crystal  space group  case  method  remark  result
N3W2Zr  P3m1  -  rVV10+SOC  doubtful: it includes the strain energy of another functional's geometry  formation energy from the elements -0.41 eV per atom
HfZrSn2S8  -  sheet  DFT-LDA  -  effective mass of electrons 0.70 m₀
FeMnNi3Pd3  Amm2  -1.5% (001) biaxial strain  DFT (PBEsol)  -  computed Eg 0.00 eV
CdH2O4Ti  Pm  -  DFT-LDA  -  computed Eg 2.27 eV